Simulation summary

a-SiO<sub>2</sub> terminated by OH at an areal density of 4.1 nm⁻², band of the O-H stretch of hydrogen-bonded OH bonded to Ru and Si (one mode per cell) at the reacting site before the step O-H* + O-Ru(EtCp)* → (O)2Ru* + EtCpH (earlier: Ru(EtCp)(dmpd) binds at O-H and loses dmpd as Hdmpd; dmpd = 2,4-dimethylpentadienyl), slab model with a cell area of 1.5 nm²
functional: GGA-PBEsol
remark: one small patch, and a learned potential made the glass
d<sub>avg</sub> of the bonds involved in the stretching mode: 1.001 Å